formula  symmetry  case  method  remark  substitution energy [eV]
tetragonal Pt9ZnSn2  No. 123  Sb_Sn, 1/8 substitution  hybrid DFT (HSE06)  doubtful: it includes the strain energy of another functional's geometry  0.48
infinite-layer CaCuO2  -  Ta_Ca, 1/8 substitution  vdW-DF-cx  doubtful: it includes the strain energy of another functional's geometry  -0.24
tetragonal Ni2ZrGe2  No. 129  Si_Ge (5-fold site), 1/16 substitution  DFT (r2SCAN)  -  -0.65
hexagonal Pt3B  No. 182  O_B, 1/6 substitution  MACE-MPA-0 (machine-learned potential)  -  1.66